{"compound": "Y₆ZnTe₃S₂", "space_group": "C2/m, monoclinic", "method": "r2SCAN+rVV10", "unscreened intraband plasma energy [eV]": 3.01, "smallest principal Drude plasma energy ħω_p [eV]": 2.25, "position of the lowest plasmon resonance [eV]": 16.22, "total solar absorptance of an opaque surface [%]": 58, "visible light transmittance of a 10 nm film [%]": 52, "hyperbolic spectral bandwidth Δ(ħω) [eV]": 0.00}